| crystal | symmetry | method | N(EF) with SOC [per eV per atom] | cohesion energy calculated with SO coupling [eV per atom] |
|---|---|---|---|---|
| Zr2Ta4C3P3 | No. 15 | r2SCAN | 0.23 | 7.18 |